Q: What does r²SCAN give for Ru(C) in 3C-SiC (charge state q = 0)?
A: The Ru displacement from the ideal lattice site is 0.00 Å.

Q: What does r²SCAN give for Ru(Si) in c-Si (charge state q = 0)?
A: The Ru displacement from the ideal lattice site is 0.00 Å.